First-principles data

crystal	symmetry	theory	enthalpy of formation [eV per atom]
Ca<sub>4</sub>AsP<sub>11</sub>	P1	r²SCAN	-0.67
Al<sub>7</sub>P<sub>5</sub>As<sub>2</sub>	R3m	r²SCAN	-0.71